Simulation summary

* gas-phase dissociation PtMe3(OH) → PtMe3 + OH: B2GP-PLYP-D3(BJ)//ωB97X-D3(BJ) (remark: not checked against measurements) D_0 3.16 eV
* LaO + Br channel of gas-phase LaOBr dissociation: B2GP-PLYP-D3(BJ)//ωB97X-D3(BJ) (remark: not checked against measurements) D_0 4.36 eV
* SbBr3 + O channel of gas-phase SbOBr3 dissociation: B2GP-PLYP-D3(BJ)//ωB97X-D3(BJ) (remark: not checked against measurements) D_0 2.38 eV
* the gas-phase dissociation CCl2I → CCl2 + I: PBE0-D3(BJ)//ωB97X-D3(BJ) (remark: not checked against measurements) D_0 1.88 eV
* the gas-phase dissociation ZnHMe → ZnH + CH3: r2SCAN-D4//ωB97X-D3(BJ) (remark: not checked against measurements) D_0 2.91 eV
* RuH(PF3)4 + H channel of gas-phase RuH2(PF3)4 dissociation: r2SCAN-D4//ωB97X-D3(BJ) (remark: not checked against measurements) D_0 3.11 eV
* gas-phase dissociation PdCpF → PdCp + F: B2GP-PLYP-D3(BJ)//ωB97X-D3(BJ) (remark: not checked against measurements; a ground state's spin is unsure; a structure keeps a stray imaginary mode) D_0 3.71 eV
* the gas-phase dissociation SnMe3(tBu) → SnMe2(tBu) + CH3: ωB97M-V//ωB97X-D3(BJ) (remark: not checked against measurements) D_0 2.98 eV
* the gas-phase dissociation YBr2 → YBr + Br: B2GP-PLYP-D3(BJ)//ωB97X-D3(BJ) (remark: not checked against measurements) D_0 4.38 eV
* gas-phase dissociation GeMeBr → GeBr + CH3: CCSD(T)//ωB97X-D3(BJ) (remark: not checked against measurements) D_0 2.67 eV
* Li + Br dissociation channel of the isolated LiBr molecule: r2SCAN-D4//ωB97X-D3(BJ) (remark: not checked against measurements) D_0 4.18 eV
* gas-phase dissociation GeMeF2 → GeMeF + F: CCSD(T)//ωB97X-D3(BJ) (remark: not checked against measurements) D_0 3.86 eV
* the gas-phase dissociation Ge(SiH3)2 → Ge(SiH3) + SiH3: CCSD(T)//ωB97X-D3(BJ) (remark: not checked against measurements) D_0 2.48 eV
* gas-phase dissociation AlMe(OSiMe3) → Al(OSiMe3) + CH3: r2SCAN-D4//ωB97X-D3(BJ) (remark: not checked against measurements) D_0 1.50 eV
* the gas-phase dissociation CFBr → CBr + F: r2SCAN-D4//ωB97X-D3(BJ) (remark: not checked against measurements) D_0 4.99 eV
* gas-phase dissociation CuH(acac) → Cu(acac) + H, acac: acetylacetonato: PBE0-D3(BJ)//ωB97X-D3(BJ) (remark: not checked against measurements; the double hybrid and the other functionals disagree) D_0 1.94 eV
* gas-phase dissociation Nb(NtBu)(NEt2)3 → Nb(NEt2)3 + NtBu: r2SCAN-D4//ωB97X-D3(BJ) (remark: not checked against measurements) D_0 5.52 eV
* gas-phase dissociation tBu-amd → CH3C(N)NC(CH3)3 + tBu, parent molecule: the neutral radical of the N,N'-di-tert-butylacetamidinato ligand: r2SCAN-D4//ωB97X-D3(BJ) (remark: not checked against measurements) D_0 2.47 eV
* the gas-phase dissociation CCl3Br → CCl2Br + Cl: r2SCAN-D4//ωB97X-D3(BJ) (remark: not checked against measurements) D_0 2.71 eV
* CHI2 + F channel of gas-phase CHFI2 dissociation: CCSD(T)//ωB97X-D3(BJ) (remark: not checked against measurements) D_0 4.38 eV
* CI2 + I channel of gas-phase CI3 dissociation: CCSD(T)//ωB97X-D3(BJ) (remark: not checked against measurements) D_0 1.80 eV
* gas-phase dissociation iPrNH2 → iPr + NH2, parent molecule: isopropylamine: r2SCAN-D4//ωB97X-D3(BJ) (remark: not checked against measurements) D_0 3.22 eV
* the gas-phase dissociation SiCl2(PH3) → SiCl(PH3) + Cl: B2GP-PLYP-D3(BJ)//ωB97X-D3(BJ) (remark: not checked against measurements) D_0 4.10 eV
* gas-phase dissociation PH(NHMe)2 → PH(NHMe) + NHMe: r2SCAN-D4//ωB97X-D3(BJ) (remark: not checked against measurements) D_0 2.83 eV